DFT results

* trigonal C2GePb3 (space group P3m1), (11-20) facet, 8.0 Å film: DFT (LDA) ionization potential 4.35 eV
* orthorhombic Ge2N2O (space group Imm2), (110) facet, 5.9 Å film: HSE06@PBE ionization potential 7.32 eV
* Sn2STe (space group R-3m), (11-20) surface, 8.5 Å film: DFT (r2SCAN) ionization potential 4.61 eV
* In6Te3SeS2, sheet: WC (remark: doubtful) ionization potential 5.44 eV
* ordered PbSe0.625S0.375, 2D form: DFT (LDA) (remark: doubtful) ionization potential 6.65 eV
* monoclinic ordered Na0.5Li0.5SbSe2 (space group Cm), (010) facet, 8.6 Å film: SCAN ionization potential 5.02 eV
* brucite H2MgO2 (space group P-3m1), 2D form, 2 layers: r2SCAN+D4 ionization potential 4.76 eV
* tetragonal GeO2, (101) facet, 7.3 Å film: HSE06@PBE ionization potential 8.60 eV
* PbFCl-type BrCaH, 2D form, 1 layer: HSE06@PBE ionization potential 7.45 eV
* orthorhombic GeO4Pb (space group Cmmm), (010) facet, 13.7 Å film: DFT (r2SCAN) ionization potential 7.75 eV
* rhombohedral ordered AlP0.75As0.25 (space group R3m), (11-20) facet, 3.9 Å film: DFT (PBE) ionization potential 5.93 eV
* GeBiSbTe4, sheet: DFT (PBE) (remark: doubtful) ionization potential 5.21 eV
* trigonal ordered In0.5Ga0.5AlO3 (space group P-3m1), (10-10) facet, 8.2 Å film: PBE+D3(BJ) ionization potential 6.16 eV
* rhombohedral BiGeScTe4 (space group R3m), 2D form, 1 layer: r2SCAN+rVV10 (remark: doubtful) ionization potential 4.76 eV
* chalcopyrite MgN2Si, (110) facet, 6.5 Å film: rev-vdW-DF2 ionization potential 5.49 eV
* In2GaN3 (space group Cmc21), (100) surface, 15.6 Å film: PBE0@PBE ionization potential 6.25 eV